DFT results

## Ag₂Cu₃Ni (space group P3̄m1), +2% uniaxial strain along [0001]
PBEsol results
atomic volume: 13 A^3/atom

## AsBiO₄Y₄ (space group Cmmm)
r²SCAN results
atomic volume: 19 A^3/atom

## Br₃Cl₂Tl₅ (space group C2/m)
r²SCAN results
atomic volume: 36 A^3/atom

## Lu₄N₂S₂Se (space group C2/m)
r²SCAN results
atomic volume: 20 A^3/atom

## BiI₆Li₂Na (space group R3), +3% biaxial strain in the (0001) plane
r²SCAN results
atomic volume: 37 A^3/atom

## AlAsGaN (space group P222₁), +2% biaxial strain in the (010) plane
r²SCAN results
atomic volume: 16 A^3/atom

## Al₃AsPSb (space group P3m1)
LDA results
atomic volume: 23 A^3/atom

## CdIn₄O₈Zn (space group R3m), +1.6% biaxial strain in the (0001) plane
AM05 results
atomic volume: 14 A^3/atom

## Al₄CuTi (space group I4/mmm)
PBEsol results
atomic volume: 18 A^3/atom

## TaNiSi (space group F-43m), at 20 GPa
r²SCAN results
atomic volume: 14 A^3/atom

## Cd₃HgS₂Se₂ (space group P3m1)
PET-OMat-S (machine-learned potential) results
atomic volume: 28 A^3/atom

## Al₂CdI₈Zn (space group P1)
r²SCAN+D3(BJ) results
atomic volume: 39 A^3/atom

## Pd3NaAg2O6 (space group P2/m)
LDA results
atomic volume: 13 A^3/atom

## Ga5PAsSb3 (space group R3m)
SevenNet-0 (machine-learned potential) results
atomic volume: 27 A^3/atom

## PtSi₂Zr₂ (space group P4/mbm)
r²SCAN results
atomic volume: 17 A^3/atom

## CaZn₃ (space group Pm3̄m)
PBEsol+D3(BJ) results
atomic volume: 18 A^3/atom

## CdI₆Sr₂ (space group P3̄1m)
rVV10 results
atomic volume: 42 A^3/atom

## CaAl2C2 (space group P-3m1)
r²SCAN results
atomic volume: 13 A^3/atom

## RuPdAs (space group P4/nmm)
PET-MAD-S 1.6 (machine-learned potential) results
atomic volume: 16 A^3/atom

## BrCs₂IO₈ (space group I4̄m2)
HSE06 results
atomic volume: 22 A^3/atom

## KClF6 (space group R-3), +2.25% uniaxial strain along [11-20]
SevenNet-l3i5 (machine-learned potential) results
remark: doubtful
atomic volume: 15 A^3/atom

## AlAs₄Ga₂In (space group Pmm2), +2.4% biaxial strain in the (100) plane
LDA results
atomic volume: 24 A^3/atom

## NbRu₂Ti (space group P4/mmm)
HSE06 results
atomic volume: 15 A^3/atom

## AlCs₂F₆Rb (space group Fm3̄m)
vdW-DF-cx results
atomic volume: 18 A^3/atom